| crystal | system | theory | remark | result |
|---|---|---|---|---|
| amorphous In-Ga-Zn-O (In:Ga:Zn = 5:1:3) | O atom (bonded to 4 In; 3.70 Å from the defect) at interstitial H (charge +1; as a hydroxyl; nearest metals Ga at 2.5 Å, In at 2.6 Å, In at 2.6 Å, In at 2.9 Å and In at 3.1 Å) | r²SCAN | such values missed their lab check; a learned potential made the glass | quadrupole coupling C_Q of ¹⁷O 1.52 MHz; field-gradient asymmetry η 0.12 |
| amorphous In-Ga-Zn oxide (In:Ga:Zn = 1:1:2) | O atom (bonded to 2 In, 1 Ga and 2 Zn; 3.29 Å from the defect) at an O vacancy with one H 3.1 Å away (charge -1; as H on metal; the missing O was bonded to 2 Ga and 1 Zn; the metals nearest to the vacant site are In at 1.8 Å, Zn at 2.1 Å, Ga at 2.7 Å, In at 3.0 Å and Ga at 3.1 Å) | LAK on r2SCAN geometries | such values missed their lab check; a learned potential made the glass; it may ionize in a larger cell; metals trap two of the electrons, and in HSE06 such forms are almost never as stable as charge +1 | quadrupole coupling C_Q of ¹⁷O -1.36 MHz |
| amorphous In-Ga-Zn oxide (In:Ga:Zn = 1:4:1) | O atom (bonded to 3 Ga at 1.84 to 1.97 Å), defect-free, quenched sample 7 | HSE06 on r2SCAN geometries | such values missed their lab check; a learned potential made the glass | quadrupole coupling C_Q of ¹⁷O 4.89 MHz |
| amorphous In-Ga-Zn oxide (In:Ga:Zn = 1:2:1) | O atom (bonded to 2 Ga and 1 Zn; 3.42 Å from the defect) at interstitial H (charge +1; as a hydroxyl; nearest metals Ga at 2.4 Å, Zn at 2.6 Å, Ga at 2.7 Å, Ga at 3.3 Å and In at 3.4 Å) | HSE06 on r2SCAN geometries | such values missed their lab check; a learned potential made the glass | quadrupole coupling C_Q of ¹⁷O 5.09 MHz |
| amorphous In-Ga oxide (In:Ga = 1:2) | O atom (bonded to 3 In and 1 Ga; 3.28 Å from the defect) at interstitial H (charge +1; as a hydroxyl; nearest metals Ga at 2.3 Å, In at 2.6 Å, In at 2.6 Å, Ga at 2.7 Å and Ga at 2.7 Å) | HSE06 on r2SCAN geometries | such values missed their lab check; a learned potential made the glass | quadrupole coupling C_Q of ¹⁷O -2.52 MHz |
| Ga2O3 with an amorphous structure | O atom (bonded to 3 Ga; 2.76 Å from the defect) at interstitial H (charge +1; as a hydroxyl; nearest metals Ga at 2.4 Å, Ga at 2.4 Å, Ga at 2.5 Å, Ga at 2.5 Å and Ga at 2.6 Å) | LAK on r2SCAN geometries | such values missed their lab check; a learned potential made the glass | quadrupole coupling C_Q of ¹⁷O 4.32 MHz |
| amorphous In-Ga-Zn-O (In:Ga:Zn = 3:1:1) | O atom (bonded to 2 In, 1 Ga and 1 Zn; 3.06 Å from the defect) at interstitial H (charge -1; as a hydroxyl; nearest metals Zn at 2.3 Å, In at 2.5 Å, Zn at 2.5 Å, In at 2.7 Å and In at 3.0 Å) | HSE06 on r2SCAN geometries | such values missed their lab check; a learned potential made the glass; metals trap two of the electrons, and in HSE06 such forms are almost never as stable as charge +1 | quadrupole coupling C_Q of ¹⁷O 2.81 MHz |
| amorphous oxide of In and Ga in the atomic ratio 3:1 | O atom (bonded to 2 In and 1 Ga; 2.53 Å from the defect) at interstitial H (charge -1; as H on metal; nearest metals Ga at 1.7 Å, In at 2.0 Å, Ga at 2.6 Å, In at 3.6 Å and Ga at 3.7 Å) | LAK on r2SCAN geometries | such values missed their lab check; a learned potential made the glass; usually not the lowest form at this charge | quadrupole coupling C_Q of ¹⁷O 5.38 MHz |
| amorphous oxide of Ga and Zn in the atomic ratio 1:1 | O atom (bonded to 2 Ga and 1 Zn; 2.97 Å from the defect) at interstitial H (charge -1; as H on metal; nearest metals Zn at 1.6 Å, Zn at 1.7 Å, Ga at 2.8 Å, Ga at 3.3 Å and Zn at 3.4 Å) | LAK on r2SCAN geometries | such values missed their lab check; a learned potential made the glass; usually not the lowest form at this charge; includes a lasting rearrangement of the glass | quadrupole coupling C_Q of ¹⁷O 5.42 MHz |
| In2O3 with an amorphous structure | O atom (bonded to 4 In at 2.14 to 2.20 Å), undefected host, quenched structure no. 7 | r²SCAN | such values missed their lab check; a learned potential made the glass | quadrupole coupling C_Q of ¹⁷O 2.58 MHz; field-gradient asymmetry η 0.32 |
| amorphous In-Ga-Zn oxide (In:Ga:Zn = 2:1:3) | O atom (bonded to 2 In and 2 Zn; 3.67 Å from the defect) at interstitial H (charge -1; as H on metal; nearest metals Ga at 1.6 Å, In at 1.9 Å, Zn at 2.7 Å, Zn at 3.0 Å and Ga at 3.2 Å) | LAK on r2SCAN geometries | such values missed their lab check; a learned potential made the glass; usually not the lowest form at this charge | quadrupole coupling C_Q of ¹⁷O -1.93 MHz |
| amorphous In-Ga oxide (In:Ga = 1:1) | O atom (bonded to 3 In and 1 Ga; 2.85 Å from the defect) at interstitial H (charge +1; as a hydroxyl; nearest metals Ga at 2.4 Å, In at 2.6 Å, In at 2.6 Å, In at 2.7 Å and In at 2.9 Å) | LAK on r2SCAN geometries | such values missed their lab check; a learned potential made the glass | quadrupole coupling C_Q of ¹⁷O 2.65 MHz |
| amorphous In-Ga-Zn-O (In:Ga:Zn = 1:1:4) | O atom (bonded to 1 In, 1 Ga and 2 Zn; to 1 In, 1 Ga and 1 Zn without the defect; 3.79 Å from the defect) at interstitial H (charge -1; as a hydroxyl; nearest metals Zn at 2.3 Å, Zn at 2.7 Å, Zn at 2.7 Å, Ga at 2.8 Å and In at 2.8 Å) | r²SCAN | such values missed their lab check; a learned potential made the glass; metals trap two of the electrons, and in HSE06 such forms are almost never as stable as charge +1; includes a lasting rearrangement of the glass | quadrupole coupling C_Q of ¹⁷O -2.50 MHz; field-gradient asymmetry η 0.48 |
| amorphous oxide of Ga and Zn in the atomic ratio 2:1 | O atom (bonded to 1 Ga and 2 Zn at 1.82 to 1.94 Å), undefected host, quenched structure no. 3 | HSE06 on r2SCAN geometries | such values missed their lab check; a learned potential made the glass | quadrupole coupling C_Q of ¹⁷O 4.30 MHz |
| low-density non-crystalline InGaZnO4 (mass density 5.53 g/cm³) | O atom (bonded to 1 Ga and 2 Zn; 3.67 Å from the defect) at an O vacancy with one H 2.6 Å away (charge -1; as H on metal; the missing O was bonded to 2 In and 1 Zn; the metals nearest to the vacant site are In at 1.5 Å, In at 1.9 Å, Zn at 3.3 Å, Zn at 3.4 Å and Zn at 3.5 Å) | HSE06 on r2SCAN geometries | such values missed their lab check; a learned potential made the glass; the structure isn't a minimum in HSE06; metals trap two of the electrons, and in HSE06 such forms are almost never as stable as charge +1 | quadrupole coupling C_Q of ¹⁷O -4.80 MHz |
| amorphous In-Ga-Zn-O (In:Ga:Zn = 3:2:1) | O atom (bonded to 4 In; 3.43 Å from the defect) at an O vacancy (charge 0; the missing O was bonded to 1 In, 1 Ga and 1 Zn; nearest metals In at 1.8 Å, Ga at 2.5 Å, Zn at 2.6 Å, Zn at 2.7 Å and In at 3.3 Å) | LAK on r2SCAN geometries | such values missed their lab check; a learned potential made the glass; it may ionize in a larger cell | quadrupole coupling C_Q of ¹⁷O -1.49 MHz |
| amorphous oxide of In and Ga in the atomic ratio 2:1 | O atom (bonded to 3 In at 2.07 to 2.12 Å), undefected host, quenched structure no. 3 | r²SCAN | such values missed their lab check; a learned potential made the glass | quadrupole coupling C_Q of ¹⁷O 6.32 MHz; field-gradient asymmetry η 0.07 |
| amorphous In-Ga-Zn-O (In:Ga:Zn = 1:3:6) | O atom (bonded to 1 In and 2 Zn; 3.44 Å from the defect) at interstitial H (charge -1; as a hydroxyl; nearest metals Ga at 2.3 Å, Zn at 2.3 Å, Zn at 2.6 Å, Zn at 2.7 Å and Zn at 2.8 Å) | r²SCAN | such values missed their lab check; a learned potential made the glass; metals trap two of the electrons, and in HSE06 such forms are almost never as stable as charge +1 | quadrupole coupling C_Q of ¹⁷O 4.73 MHz; field-gradient asymmetry η 0.05 |
| amorphous oxide of In and Zn in the atomic ratio 1:5 | O atom (bonded to 4 Zn; 2.27 Å from the defect) at an O vacancy (charge +2; the missing O was bonded to 4 Zn; nearest metals Zn at 2.2 Å, Zn at 2.2 Å, Zn at 2.3 Å, Zn at 2.6 Å and In at 2.9 Å) | LAK on r2SCAN geometries | such values missed their lab check; a learned potential made the glass; the sign means little, as η is near 1 | quadrupole coupling C_Q of ¹⁷O -1.46 MHz |
| amorphous oxide of In and Zn in the atomic ratio 1:3 | O atom (bonded to 1 In and 3 Zn; 3.04 Å from the defect) at interstitial H (charge -1; as H on metal; nearest metals Zn at 1.5 Å, Zn at 1.8 Å, Zn at 2.1 Å, Zn at 2.7 Å and Zn at 3.1 Å) | r²SCAN | such values missed their lab check; a learned potential made the glass; usually not the lowest form at this charge | quadrupole coupling C_Q of ¹⁷O 2.94 MHz; field-gradient asymmetry η 0.60 |
| amorphous In-Ga-Zn-O (In:Ga:Zn = 1:3:2) | O atom (neighbours Ga at 1.93 Å (which has 5 O), Ga at 1.99 Å (5 O), Ga at 2.03 Å (4 O), In at 2.28 Å (5 O); 2.35 Å from the defect) at an O vacancy (charge 0; the missing O was bonded to 1 In and 2 Ga; nearest metals Ga at 1.6 Å, Ga at 1.8 Å, In at 2.5 Å, Ga at 3.0 Å and Zn at 3.2 Å) | LAK on r2SCAN geometries | such values missed their lab check; a learned potential made the glass | quadrupole coupling C_Q of ¹⁷O -1.95 MHz; field-gradient asymmetry η 0.58 |
| amorphous oxide of In and Zn in the atomic ratio 5:1 | O atom (bonded to 4 In at 2.14 to 2.31 Å), undefected host, quenched structure no. 7 | HSE06 on r2SCAN geometries | such values missed their lab check; a learned potential made the glass | quadrupole coupling C_Q of ¹⁷O 2.00 MHz |
| amorphous In-Ga-Zn-O (In:Ga:Zn = 2:3:1) | O atom (bonded to 1 In and 2 Ga; to 1 In, 2 Ga and 1 Zn without the defect; 3.34 Å from the defect) at interstitial H (charge -1; as a hydroxyl; nearest metals In at 2.6 Å, In at 2.7 Å, In at 2.7 Å, In at 2.8 Å and In at 2.9 Å) | LAK on r2SCAN geometries | such values missed their lab check; a learned potential made the glass; it may ionize in a larger cell; metals trap two of the electrons, and in HSE06 such forms are almost never as stable as charge +1; includes a lasting rearrangement of the glass | quadrupole coupling C_Q of ¹⁷O 4.60 MHz |
| amorphous Ga-Zn oxide (Ga:Zn = 1:2) | O atom (bonded to 2 Ga and 1 Zn; 2.57 Å from the defect) at interstitial H (charge -1; as H on metal; nearest metals Zn at 1.7 Å, Zn at 1.7 Å, Zn at 2.6 Å, Ga at 2.7 Å and Zn at 2.7 Å) | LAK on r2SCAN geometries | such values missed their lab check; a learned potential made the glass; usually not the lowest form at this charge | quadrupole coupling C_Q of ¹⁷O 5.54 MHz |